First-principles data

* MAX-phase Ti2GaN: HSE06 theoretical band gap 0.00 eV
* BaLaFeTaO6 (space group I-4): SCAN+rVV10 theoretical band gap 0.00 eV
* Pd9Ni2Au (space group P4/mmm), at 9 GPa: r2SCAN theoretical band gap 0.00 eV
* RbTaCl6 (space group C2/m): rSCAN theoretical band gap 2.81 eV
* Ag2ScGaS4 (space group I-42m): PBEsol theoretical band gap 1.33 eV
* PbC2O4 (lead oxalate) (space group C2/c), +0.8% biaxial strain in the (010) plane: vdW-DF2 theoretical band gap 2.94 eV
* CoAl2TeO8 (space group Cmmm): HSEsol theoretical band gap 1.73 eV
* CdSnO3 (cadmium metastannate) (space group R-3), R-3 order with 62% unlike pairs: PBEsol theoretical band gap 0.00 eV [lab value: CdSnO3 (perovskite): band gap = 3.0 eV]
* LaYNi4Ga2 (space group P-6m2), +2.4% biaxial strain in the (0001) plane: HSE06 theoretical band gap 0.00 eV
* gamma′-TiCo3, +1.5% uniaxial strain along [111], other dimensions held: PBEsol+DMFT theoretical band gap 0.00 eV
* Mn3Sn (space group Pm-3n): WC (remark: not the ground state) theoretical band gap 0.00 eV [lab value: Mn3Sn (P63/mmc): band gap = 0 eV (a metal, no gap)]
* MoNi5 (space group P-62m): HSE06 theoretical band gap 0.00 eV
* AgInS2 (space group P3m1): PBEsol theoretical band gap 0.00 eV [lab value: AgInS2 (chalcopyrite, I-42d): band gap = 1.9 eV (298 K, low-temperature form)]
* Ti5VSn2O2 (space group Amm2), at 6 GPa: PBEsol+DMFT theoretical band gap 0.00 eV
* C5N4 (space group R3c), at 3 GPa: DD-r2SCANH theoretical band gap 8.97 eV
* In6TaVO8 (space group Pmm2), +1.6% biaxial strain in the (001) plane: r2SCAN theoretical band gap 1.35 eV
* BaAu2BiSb (space group P21/m): PBEsol theoretical band gap 0.00 eV
* Ag4Cd2SnGeS8 (space group Pm), at 3 GPa: PBEsol theoretical band gap 0.45 eV
* NaZnCdInS4 (space group P1), P1 order with 60% unlike pairs: HSE06 (remark: doubtful: this method may have relaxed the cell to another structure than the given one) theoretical band gap 2.18 eV
* Ag2ZnGeSe4 (space group I-42m): HSE06 theoretical band gap 0.81 eV
* RbAuF4 (rubidium tetrafluoroaurate) (space group P4/mmm), at 2.5 GPa: r2SCAN+D3(BJ) theoretical band gap 0.00 eV
* CsICl6 (space group R-3), -1.5% biaxial strain in the (0001) plane: r2SCAN theoretical band gap 2.66 eV
* BaSrNH (space group Cm), -1% biaxial strain in the (010) plane: HSE06@PBE theoretical band gap 2.87 eV
* C6Al2Cl10N2S4 (space group P-1): HSE06+D3(BJ) theoretical band gap 1.47 eV